DFT results

Within BEEF-vdW, silicon-site phosphorus in cubic inverse perovskite Ca3SiO (1 in 7) (remark: doubtful: it includes the strain energy of another functional's geometry) is found to have a ΔE_sub of -0.72 eV. Within BEEF-vdW, copper-site nickel in rhombohedral LaCuO3 (1 in 8) is found to have a near-Fermi-level density of states (DOS, window half-width ≈ 0.4 eV) of 0.263 states/eV per atom. Within r2SCAN, Sb substituting for Bi in Zr4Bi3 (I-43d) (1 in 12) is found to have an a of 8.811 Å, an average distance from the impurity site to the 8 nearest atoms of 2.981 Å and a lattice volume change on a per-atom basis of -0.476 %. Within r²SCAN+rVV10, La2AgSi (P21/m, No. 11) is found to have a calculated E_gap of 0.00 eV. Iridium-site copper (next to 2 In and 10 Ir) in Ir8In (I4/mmm, No. 139) (1 in 24) was studied in HSEsol, where its near-Fermi-level density of states (DOS, window half-width ≈ 0.4 eV) equals 0.733 states/eV per atom. Ti2Ir5Rh (I4/mmm) was studied in r2SCAN, where its mass density equals 16.84 g cm⁻³, its mean nearest-neighbour distance equals 2.724 Å, its a equals 5.447 Å, its unit cell dimension c equals 7.706 Å, its mean bond length at the Ir site for 12-fold coordination equals 2.724 Å and its mean bond length at the Rh site for 12-fold coordination equals 2.724 Å. the La2PdZn(110) surface (P21/m, No. 11) (10.6 Å film) was studied in rev-vdW-DF2, where its near-Fermi-level density of states (DOS, window half-width ≈ 0.2 eV) equals 1.088 states/eV per atom. Within SevenNet-l3i5 (machine-learned potential), the (010) surface of SrLaAuSTe2 (Cmcm) (7.2 Å film) is found to have an E_surf of 0.36 J/m^2. Within r2SCAN, the LaTeSe2O(100) surface (P4/nmm, No. 129) (8.2 Å film) is found to have a mean nearest-neighbour distance of 2.504 Å, a slab thickness between the outermost nuclei of 6.910 Å and a shortest nearest-neighbor distance of 2.281 Å. A neutral chlorine vacancy in Rb2CaCl2I2 (I4/mmm, No. 139) (35-atom cell, from the pure elements) was studied in HSE06 (remark: doubtful: it includes the strain energy of another functional's geometry), where its formation enthalpy equals 4.52 eV. A (001)-oriented slab of TiRh (about 8 Å thick) was studied in HSE06, where its work function equals 4.50 eV. Within B3PW91, Pb2CdO2BrCl (P-1, No. 2) (remark: doubtful: it includes the strain energy of another functional's geometry) is found to have an enthalpy of mixing ΔH_mix from the C2/m end members Pb2CdO2Cl2 and Pb2CdO2Br2 of 0.780 meV atom⁻¹. Within HSE06, a neutral phosphorus-on-nickel antisite defect in Cs2NiP2S6 (P21/c, No. 14) (44-atom cell) is found to have a calculated widest DOS gap near the Fermi level EF of 1.927 eV, a calculated highest occupied to lowest unoccupied eigenvalue gap of 1.927 eV, a net spin magnetic moment per cell of 5 μB and a maximum local spin moment of 1.584 μB. the Ca2MgCu4(101) surface (I4/mcm, No. 140) (15.0 Å film) was studied in r2SCAN, where its near-Fermi-level density of states (DOS, window half-width ≈ 0.2 eV) equals 0.438 states/eV per atom. A (11-20)-oriented slab of BeZnS2 (about 7 Å thick ({110} on the underlying cubic axes), with Se for the outermost S) was studied in HSE06, where its calculated E_gap equals 4.05 eV. Within PBEsol, Co3GaAl2In (C2/m, No. 12) is found to have a calculated E_gap of 0.00 eV.